First-principles data

Q: What does r2SCAN meta-GGA give for Y5IrS4 [I4/mmm]?
A: The avg. Bader charge (Y) is 1.76 e, the avg. Bader charge (Ir) is -2.20 e and the avg. Bader charge (S) is -1.65 e.

Task: estimate the r2SCAN meta-GGA result for La2InSn8 [#123].
Answer: avg. Bader charge (La) 1.31 e, avg. Bader charge (In) 0.24 e and avg. Bader charge (Sn) -0.36 e

Task: estimate the r2SCAN meta-GGA result for CaIrVO6 [#15].
Answer: avg. Bader charge (Ca) 1.67 e, avg. Bader charge (Ir) 2.05 e, avg. Bader charge (V) 2.29 e and avg. Bader charge (O) -1.00 e

Task: estimate the r2SCAN meta-GGA result for Dy5Ni2Sb [#140].
Answer: avg. Bader charge (Dy) 1.16 e, avg. Bader charge (Ni) -1.88 e and avg. Bader charge (Sb) -2.03 e